Calculated properties

Y3CoO6 (space group Cmc2_1); r²SCAN, for one domain at 0 K; magnitude of d33 along [001] 0.6 pC/N
RbCd(SCN)3 (space group P2_1/c); HSE06; magnetic moment per atom 0.00 μB/atom
Hf2GaSb3 (space group P-4m2), (112) surface; r²SCAN; γ_surf 1.06 J m-2
SnW2O8 (space group P2/c); HSE06; calculated Eg 4.35 eV
Bi2TiO5 (space group Cmc2_1); r²SCAN+rVV10, without spin-orbit coupling, over all directions; effective mass of electrons 0.65 m_0
half-Heusler titanium nickel tin (space group F-43m); r²SCAN; shear modulus μ 77 GPa; Young's modulus E 194 GPa [observed: shear modulus 67.5 GPa (half-Heusler, isotropic polycrystal, printed as c44, RUS), Young's modulus 171.6 GPa (half-Heusler, polycrystal, hot-pressed, RUS)]
MgCd2Te3 (space group Cc); HSE06; calculated minimum vertical gap between the valence and conduction bands 2.08 eV
LuPt2Si2 (space group I4/mmm); r²SCAN, from the optical spectrum; Drude plasma frequency 5.18 eV
Li3YS3 (space group R-3), (0001) face; r²SCAN; γ_surf 0.37 J m-2
Ag2SiS3 (space group P2_1/c); PBEsol, Reuss's bound at 300 K; Reuss-averaged bulk modulus at 300 K (PBEsol) 41.0 GPa
zinc-blende beryllium selenide (space group F-43m); Boltzmann equation in r²SCAN; coherence fraction κC/(κP + κC) at 300 K from r2SCAN BTE calculations 0.34 %; κL anisotropy (max/min) at 300 K from the r²SCAN phonon BTE 1.00; lattice thermal conductivity along the least conductive direction at 300 K (BTE, r2SCAN) 100.19 W/(m K); mean relative phonon linewidth at 300 K (BTE, r2SCAN) 0.20 %; κl,avg at T = 300 K (r²SCAN) 100.0 W/(m K)
Ba2GdReO6 (space group Fm-3m); r²SCAN; calculated Eg 0.00 eV
SrSn2O3 (space group Pnma); Boltzmann equation in r²SCAN+rVV10; coherence fraction κC/(κP + κC) at 300 K from r2SCAN BTE calculations 12.90 %; mean relative phonon linewidth at 300 K (BTE, r2SCAN) 7.22 %; average κ_lat (r2SCAN+vdW, 300 K) 1.82 W/(m K)
GaAl3P4 (space group P-43m); HSE06; calculated minimum vertical gap between the valence and conduction bands 2.31 eV; ρ_calc 2.78 g/cm3; energy relative to competing phases 3 meV per atom
Cu2CdSnSeS3 (space group Cm), (10-1) face; r²SCAN+rVV10 (remark: may be polar); γ_surf 0.62 J m-2
TmCo2Ga3 (space group Cmcm), (010) face; r²SCAN; γ_surf 1.24 J m-2
NaGaGe2O6 (space group C2/c); harmonic phonons in HSE06 (as a correction to r²SCAN's); mean phonon wavenumber at the HSE06 level 392 cm⁻¹; HSE06 zero-point energy 72.9 meV per atom; wavenumber of the softest cell-doubling phonon with the HSE06 hybrid functional (negative when imaginary) 44 cm⁻¹; upper limit of the phonon spectrum calculated with HSE06 966 cm⁻¹; one-dimensional root-mean-square displacement of oxygen at 0 K (HSE06) 0.0573 angstrom; O mean force constant ⟨F⟩ from HSE06 285 N/m
Ag2MgSiSe4 (space group I-4); HSE06; calculated Eg 2.16 eV
Li2NiGa (space group F-43m); r²SCAN; E_form -0.26 eV/atom
LaAuO3 (space group Pbcm); HSE06; calculated minimum vertical gap between the valence and conduction bands 3.51 eV
Cr2VTe4 (space group C2/m); r²SCAN; shear modulus μ 32 GPa; Young's modulus E 80 GPa
GdSn (space group Cmcm), (111) face; r²SCAN; γ_surf 0.84 J m-2
In3VO7 (space group Cmcm); r²SCAN; calculated Eg 1.73 eV
iron(III) antimonate (FeSbO4) (space group Cmmm), start: r²SCAN; spin-polarised G0W0 from r²SCAN; energy separation from the CBM up to the lowest empty d state in one-shot GW on r2SCAN 0.00 eV
Sc4GaO (space group Cmcm); r²SCAN; magnetic moment per atom 0.00 μB/atom
CaSnF6 (space group Fm-3m); r²SCAN; E_form -3.32 eV/atom
Ca3Zn4Ge4 (space group Immm); r²SCAN; magnetic moment per atom 0.00 μB/atom
scheelite-type lutetium arsenate; r²SCAN; lattice contribution to the thermal conductivity at 300 K, maximized over direction (Boltzmann equation, r2SCAN functional) 10.41 W/(m K)
CsGaBr4 (space group Pnma), (210) surface; r²SCAN; γ_surf 0.07 J m-2
CuIn5Se4S4 (space group C2); HSE06; calculated Eg 1.52 eV [observed: CuIn5Se4S4 (phase not stated): band gap 1.3 eV (film, spray-pyrolysed)]
SrSnI4 (space group C2/m); perturbation theory (r²SCAN); ε_inf specified in the AMSET settings 4.6
B1 lanthanum arsenide; r²SCAN; magnetic moment per atom 0.00 μB/atom